r²SCAN+rVV10 run on Cu₂TiTe₃ in C2/m finished: bulk modulus K = 51 GPa